{"formula": "amorphous In-Ga-Zn oxide (In:Ga:Zn = 4:1:1)", "case": "In atom (bonded to 5 O; to 6 O without the defect; 2.17 Å from the defect) at an O vacancy (charge +2; the missing O was bonded to 4 In; nearest metals In at 2.2 Å, In at 2.4 Å, In at 2.5 Å, In at 2.7 Å and In at 3.6 Å)", "xc": "r²SCAN", "remark": "such values missed their lab check, which had only other elements; a learned potential made the glass", "¹¹⁵In NQCC (C_Q) [MHz]": 304, "EFG asymmetry parameter η": 0.23}
{"formula": "ordered Mg0.5Zn0.5O", "sg": "Pmc2_1", "case": "K-on-Mg substitution, an ordered alloy", "xc": "DD-RSH-CAM", "remark": "this method missed its lab check on levels", "PL FWHM (300 K, electron capture, initial charge 0) [eV]": 0.67}
{"formula": "pristine β-Si3N4(0001)", "case": "C atom (bonded to 3 H and C; C-C 1.53 Å) of intact adsorbed Ru(EtCp)2, coverage 0.67 per nm²", "xc": "HSE06 ΔSCF on r2SCAN+rVV10 geometries", "remark": "not checked against measurements; the surface is metastable, as it has a lower form; partly dissociated, with a bond stretched by over 18%", "core-level C 1s binding-energy shift (relative to C bonded to 3 H and C in gaseous Ru(EtCp)2) [eV]": 0.24}
{"formula": "lone vanadium atom on a free-standing one-layer 1H-WS2 membrane with a small pore of two neighbouring missing S columns", "xc": "r2SCAN+rVV10", "remark": "not checked against measurements; leaving the opening costs more", "through-sheet diffusion barrier from where the atom lands [eV]": 1.94}
{"formula": "AlN(000-1)-(2×2)-Al_ad, clean surface", "case": "neutral P atom on N's site, 1.00 nm² cell", "xc": "ωB97M-V//r2SCAN+rVV10", "remark": "r2SCAN+rVV10 missed its lab check", "E_seg from atomic layer 5 to a surface-layer site carrying an adatom (negative if favourable) [eV]": -2.67, "threefold-site surface segregation energy relative to the fifth atomic layer (negative if favorable) [eV]": -2.00, "relative energy of the impurity in the third vs. the fifth atomic layer (negative if the third is more stable) [eV]": -1.58}
{"formula": "monoclinic HfO2", "sg": "P21/c", "case": "Mg on Hf's site next to Y on Hf's site, charge -1, atom: Mg with 7 O at 2.03 to 2.29 Å, part of the defect", "xc": "r²SCAN", "ground-state partial charge on magnesium from Bader analysis [e]": 1.71}
{"formula": "C", "sg": "Fd-3m", "case": "Lomer edge dislocation with an C interstitial, Burgers vector 1/2⟨110⟩, line along ⟨110⟩, glide plane (001), core structure: 5/7 ring, one defect per 10.1 Å of line", "xc": "HSE06 on r2SCAN geometries", "remark": "not checked against measurements; the crystal between the cell's cores is strongly sheared", "(0/-1) transition level above the bulk valence band maximum for the defect in bulk material [eV]": 4.22}
{"formula": "Sb_5 cluster on the clean wurtzite ZnO(10-10) surface", "case": "lowest form found, unreacted with the surface", "xc": "GGA-PBEsol", "remark": "the same calculation in r2SCAN+rVV10 missed its lab check", "energy released per atom when isolated adatoms aggregate into the cluster (positive if exothermic) [eV]": 1.05, "reaction energy for cluster(N) → cluster(N−1) + isolated adatom, all adsorbed [eV]": 0.79, "cluster binding energy per atom with respect to atoms in vacuum (> 0 if bound) [eV]": 2.90, "dissociation energy into adsorbed 3-atom and 2-atom clusters [eV]": 0.45}
{"formula": "α-cristobalite SiO2(101) surface with 4.9 single silanol groups/nm²", "case": "reaction Y-O-H* + ZrCl4 → Y-O-ZrCl3* + HCl (next cycle's ligand exchange; following O-H* + YCp3 → O-Y(C5H5)2* + CpH and then O-Y(C5H5)2* + H2O → O-Y(C5H5)(OH)* + CpH and then O-Y(C5H5)(OH)* + H2O → O-Y(OH)2* + CpH; the grafted Y is bonded to three O and one OH of the surface), 1.63 nm² cell", "xc": "r2SCAN+rVV10", "remark": "a surface group had already gained or lost an atom, unlike in the equation; the starting fragment isn't quite the equation's", "saddle-point distance R(H···Cl) of the bond formed in the reaction [Å]": 1.67, "saddle-point distance R(Zr···O) of the bond formed in the reaction [Å]": 1.94, "saddle-point distance R(O···H) of the bond broken in the reaction [Å]": 1.11, "saddle-point distance R(Zr···Cl) of the bond broken in the reaction [Å]": 3.82}
{"formula": "pristine Mo(110)", "case": "band of the antisymmetric deformation of CH3 bonded to N (the higher in wavenumber of 2 such; 2 modes per cell) at the reacting site before the step NMe2* → NMe* + CH3* (earlier: NMe2 is adsorbed alone), 1.1 nm² cell", "xc": "r2SCAN+rVV10", "remark": "such values missed their lab check in r2SCAN+rVV10", "intensity-weighted harmonic frequency ΣI_iω_i/ΣI_i [cm-1]": 1477, "harmonic wavenumber with deuterium substituted for hydrogen [cm-1]": 1069}
{"formula": "single Mg adatom on clean InP(110)", "xc": "r2SCAN+rVV10", "shortest distance to an P atom at the transition state of the lowest-barrier hop [Å]": 2.56, "height h at the TS of the most favorable hop, above the top atom of the clean surface [Å]": 0.75, "atoms-in-molecules (AIM) charge at the saddle point of the minimum-barrier hop [e]": 1.04, "absolute value of the Hirshfeld-projected spin moment on the adatom, easiest-hop TS [μ_B]": 0.00}
{"formula": "the reaction CH2NH* → CH2* + NH* on Al/Cu-terminated η2-CuAl(001) (axes b < c < a)", "xc": "harmonic transition-state theory on rev-vdW-DF2", "remark": "this method missed its lab check on barriers", "log10 k_fwd (s⁻¹) at 200 °C": -2.8, "log10 k_fwd (s⁻¹) at 300 °C": 0.2, "log10 k_fwd (s⁻¹) at 400 °C": 2.3, "log10 of the reverse rate coefficient in s⁻¹ per surface site at 300 °C, for unit coverages of the reacting species": -0.5, "log10 of the reactive sticking coefficient at 300 °C": 0.0}
{"formula": "ordered Mg0.25Zn0.75Se", "sg": "P-43m", "case": "Al interstitial, an ordered alloy", "xc": "HSE", "Al–Se nearest-neighbour bond length for charge +3 [Å]": 2.40}
{"formula": "reaction Ta(NH3)Cp2* → Ta(NH3)(Cp)* + (Cp)* on N-terminated ε-TaN(10-11)", "xc": "optB88-vdW//rev-vdW-DF2", "remark": "the same calculation in rev-vdW-DF2 missed its lab check; a much lower path may exist; an earlier saddle may be higher; only an estimate, as no saddle converged", "forward barrier Ea,fwd, referenced to the adsorbed reactant [eV]": 0.96}
{"formula": "amorphous In-Ga-O with In:Ga = 3:1", "case": "O atom (bonded to 4 In; 3.56 Å from the defect) at an O vacancy (charge +2; the missing O was bonded to 3 In and 1 Ga; nearest metals In at 2.1 Å, In at 2.2 Å, In at 2.6 Å, Ga at 2.6 Å and In at 3.6 Å)", "xc": "r²SCAN", "remark": "such values missed their lab check; a learned potential made the glass", "C_Q(¹⁷O) [MHz]": 2.47, "EFG asymmetry parameter η": 0.26}
{"formula": "threefold-coordinated Si atom with one dangling bond and three Si neighbours, near the interface between HfO2 and Si(001)", "case": "0.6 Å into the Si from interface 1, the upper (001) face of Si against HfO2, total charge 0, reaction: Si• + HCl → Si-Cl + H", "xc": "r²SCAN", "remark": "one path at one site in one model; the bonds that change differ from those named; not checked against measurements", "reaction energy from isolated reactants to isolated products [eV]": 1.42}
{"formula": "gas-phase adduct of RuOF4 with HCOOH preceding protonolysis to RuO(HCOO)F3 and HF", "case": "singlet", "xc": "PW6B95-D3(BJ)//ωB97X-D3(BJ)", "remark": "not checked against measurements", "enthalpy relative to the separated reactants at 298 K [kJ/mol]": -54.7}
{"formula": "CH3NC(CH3)NCH surface species on a NiAl(100) slab with aluminum termination", "xc": "rev-vdW-DF2", "total net Bader charge summed over the adsorbate atoms [e]": -2.31, "work-function difference between the surface with and without the adsorbate, one adsorbate per 1.0 nm² [eV]": -1.06, "highest harmonic wavenumber of the adsorbate [cm-1]": 3054}
{"formula": "amorphous Ga-Zn-O with Ga:Zn = 5:1", "case": "Ga atom (bonded to 4 O; 3.87 Å from the defect) at an O vacancy (charge +2; the missing O was bonded to 3 Ga; nearest metals Ga at 2.2 Å, Ga at 2.4 Å, Ga at 2.5 Å, Ga at 2.5 Å and Ga at 2.8 Å)", "xc": "LAK on r2SCAN geometries", "remark": "such values missed their lab check; a learned potential made the glass; includes a lasting rearrangement of the glass", "⁷¹Ga C_Q [MHz]": 19.4}
{"formula": "hydroxylated α-Al2O3(0001) (15.3 bridging OH/nm²)", "case": "surface O atom (bonded to 2 Al, and to Al of the adsorbate; level with the adsorbate-free surface's top heavy atom; one of 2 alike) beside the adsorbed product of the step O-H* + O-AlBr2* → (O)2AlBr* + HBr (earlier: AlBr3 monomer binds at O-H and loses Br as HBr), coverage 0.73 per nm²", "xc": "r2SCAN ΔSCF on r2SCAN+rVV10 geometries", "remark": "its lab check passed, but had no case like this; the product may have lower forms", "BE(O 1s) relative to E_vac of the surface prior to adsorption (single-line experimental calibration) [eV]": 534.12, "ΔBE(O 1s) vs. the substrate peak [eV]": -0.12, "O 1s XPS shift due to initial-state effects, measured from the substrate's own peak [eV]": -0.54, "final-state (screening) contribution to the O 1s binding energy shift from the substrate line [eV]": 0.42}
{"formula": "a shorted capacitor of tetragonal (P4mm) PbTiO3 (001) between Ir(001) electrodes", "case": "16 cation planes thick, ending in TiO2 below and PbO above, fcc Ir strained to fit the film, abrupt single-domain model, at the bottom electrode", "xc": "RPBE on r2SCAN+rVV10 geometries", "remark": "the same calculation in r2SCAN+rVV10 missed its lab check; carriers spilled into the film in r2SCAN+rVV10, so barriers and fields reflect a pinned band edge, not the interface; includes any change in the interface's bonding", "change in electron Schottky barrier height on polarization reversal (P away from minus toward the electrode) [eV]": 1.04}
{"formula": "amorphous In-Zn-O with In:Zn = 1:1", "case": "In atom (bonded to 5 O and 1 H; to 5 O without the defect; 1.92 Å from the defect) at interstitial H (charge -1; as H on metal; nearest metals Zn at 1.7 Å, In at 1.9 Å, Zn at 2.9 Å, Zn at 3.3 Å and Zn at 3.4 Å)", "xc": "r²SCAN", "remark": "not checked against measurements; a learned potential made the glass; usually not the lowest form at this charge; includes a lasting rearrangement of the glass; without the cell's charged background, about 0.2 eV higher per unit of positive charge; with the core hole its sign may differ", "initial-state In 1s core-level binding energy shift relative to the In average in the defect-free film [eV]": 0.15, "In 1s BE shift (initial state only, same atom, defective minus pristine) [eV]": -0.09}
{"formula": "am-Ga2O3", "case": "Ga atom (neighbours O at 1.85, 1.89 and 1.98 Å; nearest metal Ga at 3.14 Å; 2.42 Å from the defect) with the most spin in its sphere at an O vacancy with one H 3.4 Å away (charge 0; as H on metal; the missing O was bonded to 3 Ga; the metals nearest to the vacant site are Ga at 2.2 Å, Ga at 2.4 Å, Ga at 2.6 Å, Ga at 3.1 Å and Ga at 3.3 Å)", "xc": "r²SCAN", "remark": "a learned potential made the glass; this form is never the stable one in HSE06", "atomic s spin population ρs in the PAW sphere [electrons]": 0.230, "atomic p spin population (PAW sphere) [electrons]": 0.144, "d spin density integrated over the atom's PAW sphere [electrons]": -0.004}
{"formula": "substrate-free HfO2 film 6 cation layers thick, cut parallel to the (001) plane of the monoclinic P21/c crystal", "case": "2×1 cell, bare, doped with 1 Ta for Hf and 1 N for O per 53 Å² cell, dopants in the second cation layer", "xc": "one-shot HSE06 on r2SCAN+rVV10 orbitals and geometries", "remark": "not checked against measurements", "doping energy with monoclinic TaON as Ta reservoir and monoclinic HfO2 as product phase [eV per Ta]": 0.440}
{"formula": "near-interface oxygen vacancy in a-ZrO2/a-Al2O3", "case": "1.9 Å into the amorphous Al2O3 from interface 1, at a site bonded to 3 Al", "xc": "HISS", "remark": "one site in one model; includes a wider rearrangement of the stack; not converged with the cell's size; a lower structure may be missing; the same calculation in HSE06 missed its lab check", "E(+2/0) − EV, with EV of amorphous ZrO2 [eV]": 5.25}
{"formula": "RuCl2(CO)3* → RuCl2(CO)2* + CO* on the (110) face of CsCl-type RuSi, Ru/Si-terminated, with an Si precoverage of 14.4 per nm²", "case": "0.97 nm² cell", "xc": "harmonic transition-state theory on rev-vdW-DF2", "remark": "this method missed its lab check on clean surfaces' barriers; the barrier may be too high, as the path starts above the reactants' lowest state; only an estimate, as no saddle converged; may be too fast, as any rise to the separated fragments isn't counted", "log10 of the reactive sticking coefficient at 300 °C": 0.0}
{"formula": "wurtzite AlN", "sg": "P63mc", "case": "Li on Al's site, charge 0, spin 1, about Cs symmetry, nucleus: N with 4 Al at 1.89 Å, 2.9 Å from the atom with the most spin, mean of 5 alike", "xc": "r2SCAN on HSE06 geometries", "remark": "in a test radical the isotropic part was over 25% off the all-electron value", "isotropic hyperfine parameter A_iso of ¹⁴N [MHz]": 1.96, "dipolar hyperfine coupling T of ¹⁴N (A∥ = A_iso + 2T) [MHz]": 1.39}
{"formula": "wurtzite GaN", "case": "vacancy–P complex (Va_N–P_N), net spin 1 μB at charge 0 and 0 μB at charge -1", "xc": "HSE", "remark": "such barriers missed their lab check, and real ones can be far lower", "classical barrier to electron trapping by the defect in charge state 0, from configuration-coordinate curves [eV]": 0.04, "Marcus barrier for electron capture in charge state 0 [eV]": 0.04, "ΔEb for hole capture, q = -1 (classical, from potential energy curves along the configuration coordinate) [eV]": 2.46, "Marcus activation energy for hole capture by the defect in charge state -1 [eV]": 1.66}
{"formula": "ordered Mg0.75Cd0.25Te", "sg": "P-43m", "case": "Si interstitial, an ordered alloy", "xc": "r2SCAN+rVV10", "remark": "the spin is unsure; a lower state may be missing", "number of unpaired spins in charge state +2": 0.0, "number of unpaired spins in charge state +1": 1, "number of unpaired spins in charge state 0": 0.0, "number of unpaired spins in charge state -1": 1, "number of unpaired spins in charge state -2": 0.0, "Si local moment for q = +1 (PAW sphere) [μ_B]": 0.16}
{"formula": "OH⁻ attack on a SiF3-OSiH3 cluster representing SiO2 with Si–O bond rupture in aqueous medium", "case": "4 further explicit waters, etchant at 1 mol/L, associative path", "xc": "r2SCAN-D4/SMD//B3LYP-D4", "remark": "this method missed its lab check", "largest free energy barrier at 25 °C measured from the reactants or any preceding minimum [kJ/mol]": 55.8, "decadic logarithm of the Eyring–Polanyi rate per bond in s⁻¹ at 25 °C with etchant at 1 mol dm⁻³": 3.0}
{"formula": "an antiparallel bilayer of CdI2-type ZnCl2 on PtS2 in AbC AcB stacking", "case": "sites lettered from the bottom, anions in capitals, strained to a common lattice", "xc": "r2SCAN+rVV10", "remark": "not checked against measurements", "interlayer separation measured between the facing planes of atoms [Å]": 3.096, "potential step ΔV (upper minus lower vacuum) [mV]": 181.6, "rigid-layer breathing mode frequency [cm-1]": 31.3, "Δne transferred from the lower to the upper layer [×10¹² cm⁻²]": -4.90}
{"formula": "a Si vacancy near the interface of HfSiO4 on Si(001)", "case": "0.4 Å into the Si from interface 1, the upper (001) face of Si against HfSiO4, at a site bonded to 2 O + 2 Si", "xc": "HSE", "remark": "one site in one model", "total spin magnetization in charge state 0 [μ_B]": 0.00, "d_min(O-Si) across the vacancy, q = 0 [Å]": 1.67}